First-principles data

| Crystal | System | Method | Remark | Result |
|---|---|---|---|---|
| amorphous InGaZnO$_4$ with a surface OH concentration of 6.9 per nm² | reaction O-TaCl4* + H2O → O-TaCl3(OH)* + HCl (co-reactant's ligand exchange; following O-H* + TaCl5 → O-TaCl4* + HCl; the grafted Ta is bonded to one O and one OH of the surface), surface supercell of 1.16 nm² | ωB97M-V//r2SCAN+rVV10 | r2SCAN+rVV10 missed its lab check on barriers; a higher saddle may lie on the way; one patch of a glass that a learned potential made; other bonds change too | activation barrier from the adsorbed state 1.23 eV; effective energy barrier including the desorption step (largest climb from any state to any later state) 1.23 eV |
| OH-terminated amorphous SiO$_2$ (4.1 OH nm⁻²) | reaction O-H* + Ru(tmm)(CO)3 → O-Ru(CO)3(tmm·H)* (Ru(tmm)(CO)3 = tricarbonyl(trimethylenemethane)ruthenium) at a full inhibitor layer of 1,2,4-triazole (bound by triazole + OH* → C2H2N3* + H2O; 3.4 per nm²), less one molecule per cell,, cell footprint 1.45 nm², gas pressure set to 10 Pa | transition-state theory on rev-vdW-DF2//r2SCAN+rVV10 | not checked against measurements; one patch of a glass that a learned potential made; the product can fall back, so it assumes a further step that takes 1 s; the slab has a lower form; with estimated vibrations | log10(r$_{net}$ / s⁻¹) per site at 150 °C, competing reactions neglected -13.3; log10(r$_{net}$ / s⁻¹) per site at 250 °C, competing reactions neglected -13.5; log10(r$_{net}$ / s⁻¹) per site at 350 °C, competing reactions neglected -13.6 |